Calculated properties

Formula, Symmetry, Method, Result
Zr2TaRu6Sn3, Cmmm, DFT-PBEsol, lowest optical phonon at the zone centre (negative if imaginary) 61.57 cm⁻¹
WRu3, Pmm2, DFT-HSE06, calculated band gap 0.0 eV